{"compound": "orthorhombic GeTeSe", "space_group": "I2_12_12_1, #24", "method": "r²SCAN+rVV10", "density [g/cm³]": 5.03, "energy above competing phases [meV/atom]": 21, "cohesive energy [eV/atom]": 3.24, "experiment": "GeTeSe (β): density 5.2 g/cm³ (after shock compression)"}
{"compound": "orthorhombic ordered Sc0.4Ga0.6N", "space_group": "Cmc2_1, #36", "method": "r2SCAN meta-GGA", "density [g/cm³]": 4.91, "energy above competing phases [meV/atom]": 157, "cohesive energy [eV/atom]": 5.16}
{"compound": "orthorhombic ZrRuP2", "space_group": "Pbcn, #60", "method": "r²SCAN+rVV10", "density [g/cm³]": 6.61, "energy above competing phases [meV/atom]": 124, "cohesive energy [eV/atom]": 5.94, "states at Fermi level [per eV per atom]": 0.19}
{"compound": "rhombohedral BiFe2SbO6", "space_group": "R3, #146", "method": "r²SCAN+U", "density [g/cm³]": 6.95, "energy above competing phases [meV/atom]": 65}
{"compound": "monoclinic La2I3Br2", "space_group": "P2_1/m, #11", "method": "r²SCAN+D4", "density [g/cm³]": 5.24, "energy above competing phases [meV/atom]": -4}
{"compound": "TaNbSi2N6", "space_group": "Pbcn", "method": "r2SCAN meta-GGA", "density [g/cm³]": 5.93, "energy above competing phases [meV/atom]": 94, "cohesive energy [eV/atom]": 6.38}
{"compound": "hexagonal ZrTa2Ge3", "space_group": "P-6m2, #187", "method": "r2SCAN meta-GGA", "density [g/cm³]": 9.99, "energy above competing phases [meV/atom]": 357, "cohesive energy [eV/atom]": 5.75, "states at Fermi level [per eV per atom]": 0.59}
{"compound": "orthorhombic MgPdC", "space_group": "Pmmn, #59", "method": "r2SCAN meta-GGA", "density [g/cm³]": 5.46, "energy above competing phases [meV/atom]": 344, "cohesive energy [eV/atom]": 4.61, "states at Fermi level [per eV per atom]": 0.27}
{"compound": "orthorhombic CoGaSn2Sb3", "space_group": "Pmn2_1, #31", "method": "r²SCAN+rVV10", "density [g/cm³]": 7.41, "energy above competing phases [meV/atom]": 96, "cohesive energy [eV/atom]": 3.36, "states at Fermi level [per eV per atom]": 0.41}
{"compound": "rhombohedral Ta3Ir3Bi2", "space_group": "R3m, #160", "method": "r²SCAN+rVV10", "density [g/cm³]": 15.86, "energy above competing phases [meV/atom]": 476, "cohesive energy [eV/atom]": 6.62, "states at Fermi level [per eV per atom]": 0.37}
{"compound": "tetragonal Cu4MoO5", "space_group": "I-4, #82", "method": "r2SCAN meta-GGA", "density [g/cm³]": 5.25, "energy above competing phases [meV/atom]": 59, "cohesive energy [eV/atom]": 4.63}
{"compound": "hexagonal Sc2CO", "space_group": "P6_3mc, #186", "method": "r2SCAN meta-GGA", "density [g/cm³]": 3.63, "cohesive energy [eV/atom]": 6.66}
{"compound": "K4CdSF4", "space_group": "I4/mmm", "method": "r2SCAN meta-GGA", "density [g/cm³]": 3.23, "energy above competing phases [meV/atom]": 75, "cohesive energy [eV/atom]": 3.52}
{"compound": "orthorhombic YScO3 (yttrium orthoscandate)", "space_group": "Pnma, #62", "method": "r2SCAN meta-GGA", "density [g/cm³]": 4.93, "energy above competing phases [meV/atom]": 15, "cohesive energy [eV/atom]": 7.19, "experiment": "density 4.931 g/cm³ (perovskite, from unit-cell volume)"}
{"compound": "trigonal MgSn2Sb2", "space_group": "P-3m1, #164", "system": "no spin", "method": "r²SCAN+rVV10", "density [g/cm³]": 5.86, "cohesive energy [eV/atom]": 2.95, "states at Fermi level [per eV per atom]": 0.208}
{"compound": "CuCoIn2Se5", "space_group": "P1", "method": "r²SCAN+rVV10", "density [g/cm³]": 5.83, "energy above competing phases [meV/atom]": 57, "cohesive energy [eV/atom]": 3.57, "states at Fermi level [per eV per atom]": 0.12}
{"compound": "triclinic Fe4SnSe3S2", "space_group": "P1, #1", "method": "r²SCAN+rVV10", "density [g/cm³]": 4.80, "energy above competing phases [meV/atom]": 24}
{"compound": "monoclinic CoBTe3", "space_group": "C2/m, #12", "method": "r²SCAN+rVV10", "density [g/cm³]": 6.83, "energy above competing phases [meV/atom]": 76, "cohesive energy [eV/atom]": 3.81, "states at Fermi level [per eV per atom]": 0.39}
{"compound": "orthorhombic ZrTa2C2", "space_group": "Fddd, #70", "method": "r2SCAN meta-GGA", "density [g/cm³]": 11.57, "energy above competing phases [meV/atom]": 92, "cohesive energy [eV/atom]": 8.09, "states at Fermi level [per eV per atom]": 0.51}
{"compound": "orthorhombic Li2Ru2Ge2B", "space_group": "Cmcm, #63", "method": "r2SCAN meta-GGA", "density [g/cm³]": 6.93, "energy above competing phases [meV/atom]": 156, "cohesive energy [eV/atom]": 4.43, "states at Fermi level [per eV per atom]": 0.22}
{"compound": "monoclinic ScIrSbTe5", "space_group": "C2/m, #12", "method": "r²SCAN+rVV10", "density [g/cm³]": 7.32, "energy above competing phases [meV/atom]": 68, "cohesive energy [eV/atom]": 3.96, "states at Fermi level [per eV per atom]": 0.21}
{"compound": "rhombohedral Ag3O", "space_group": "R-3, #148", "method": "r2SCAN meta-GGA", "density [g/cm³]": 9.23, "cohesive energy [eV/atom]": 2.95, "states at Fermi level [per eV per atom]": 0.15}
{"compound": "rhombohedral CuGe3", "space_group": "R-3m, #166", "method": "r2SCAN meta-GGA", "density [g/cm³]": 5.84, "energy above competing phases [meV/atom]": 39, "cohesive energy [eV/atom]": 3.84, "states at Fermi level [per eV per atom]": 0.20}
{"compound": "trigonal LaV2Cu2", "space_group": "P-3m1, #164", "method": "r2SCAN meta-GGA", "density [g/cm³]": 6.72, "energy above competing phases [meV/atom]": 106, "cohesive energy [eV/atom]": 4.22, "states at Fermi level [per eV per atom]": 0.77}
{"compound": "ZnSnSiO5", "space_group": "Pcca", "method": "r²SCAN+rVV10", "density [g/cm³]": 4.80, "energy above competing phases [meV/atom]": 117, "cohesive energy [eV/atom]": 5.22}
{"compound": "Cs2Ag4CdFe6F26", "space_group": "R-3m", "method": "r2SCAN meta-GGA", "density [g/cm³]": 4.52, "energy above competing phases [meV/atom]": 20, "cohesive energy [eV/atom]": 4.03}
{"compound": "triclinic MgAl2B28", "space_group": "P1, #1", "method": "r2SCAN meta-GGA", "density [g/cm³]": 2.61, "energy above competing phases [meV/atom]": -44, "cohesive energy [eV/atom]": 5.99, "experiment": "Mg0.5AlB14 (alloy, MgAlB14 type, orthorhombic, Imma): density 2.6 g/cm³"}
{"compound": "Cu5AlO4", "space_group": "P1", "method": "r2SCAN meta-GGA", "density [g/cm³]": 6.38, "energy above competing phases [meV/atom]": 47, "cohesive energy [eV/atom]": 4.62, "states at Fermi level [per eV per atom]": 0.08}
{"compound": "LaO2", "space_group": "C2/m", "method": "r2SCAN meta-GGA", "density [g/cm³]": 5.83, "energy above competing phases [meV/atom]": 90, "cohesive energy [eV/atom]": 6.25}
{"compound": "orthorhombic RbTiCdAs2", "space_group": "Pbcm, #57", "method": "r2SCAN meta-GGA", "density [g/cm³]": 5.30, "energy above competing phases [meV/atom]": 210, "cohesive energy [eV/atom]": 2.99, "states at Fermi level [per eV per atom]": 0.17}
{"compound": "monoclinic Fe4Nb18O51", "space_group": "C2/m, #12", "method": "r2SCAN meta-GGA", "density [g/cm³]": 4.53, "energy above competing phases [meV/atom]": 56, "cohesive energy [eV/atom]": 6.50}
{"compound": "rock-salt baria", "space_group": "Fm-3m, #225", "system": "no spin", "method": "r2SCAN meta-GGA", "density [g/cm³]": 5.98, "cohesive energy [eV/atom]": 5.20, "experiment": "BaO (Fm-3m): density 5.992 g/cm³; BaO (rock salt, Fm-3m): cohesive energy 235 kcal/mol, or 5.095 eV per atom"}